DFT results

Zr site occupied by Al in a stack of amorphous ZrO2 between two TiN(001) contacts with an extra 5.2 O per nm², site coordinated to 1 N and 6 O, 2.5 Å from the electrode's surface plane at interface 1, 8.6×10¹³ cm⁻² by DFT (r2SCAN) (remark: one site in one model; includes a wider rearrangement of the stack; not checked against measurements) => E_f(EF = electrode Fermi level) vs. fcc Al and hcp Zr 2.22 eV
Ru vacancy in a stack of amorphous Al2O3 between Ru(0001) electrodes, N = 10.5×10¹³ cm⁻², inside the electrode at 4.2 Å from interface 1, first shell of 12 Ru by LAK (remark: one site in one model; far spins add noise; not checked against measurements) => formation energy at the electrode Fermi energy with respect to hexagonal close-packed Ru 2.27 eV
Nb on Hf's site in a stack of monoclinic HfO2(010) between TiN(001) electrodes with 7.5 more O per nm², 3.0 Å from the electrode's outer plane at interface 1, at a site bonded to 7 O, 9.4×10¹³ per cm² by DFT (r2SCAN) (remark: one site in one model; not checked against measurements) => formation energy at the electrode's Fermi level (against bcc Nb and hcp Hf) 2.26 eV
F on O's site in a stack of amorphous HfO2 between Ru(0001) electrodes, 4.0 Å from the electrode's outer plane at interface 1, in the amorphous HfO2, at a site bonded to 3 Hf, 10.5×10¹³ per cm² by LAK (remark: one site in one model; the defect moves or rebonds away from this site; far spins add noise; not checked against measurements) => ΔEf at the gate-electrode Fermi level, F2 and O2 molecules as references -0.61 eV
O interstitial in a Ti3AlC(001)/monoclinic HfO2(001)/Ti3AlC(001) stack, in HfO2 (monoclinic), d = 4.7 Å from the outer electrode plane at interface 1, 7.5x10^13 cm^-2 by hybrid DFT (HSE06) (remark: one site in one model; the defect moves or rebonds away from this site; includes a wider rearrangement of the stack; run without spin; only one void was searched; not checked against measurements) => E^f at EF of the metal electrode, vs. O2 molecules -5.44 eV
Si-substituted Al site in an a-Al2O3 stack with Mo(110) electrodes on both sides and 6.2 more O per square nanometre, 9.3 angstrom from the electrode's outer atomic plane at interface no. 2, inside non-crystalline Al2O3, bonding partners 4 O, 8.9×10¹³ per square centimetre by LAK (remark: one site in one model; a lone defect's would differ; not checked against measurements) => formation energy at the electrode's Fermi level (against Si and fcc Al) 1.96 eV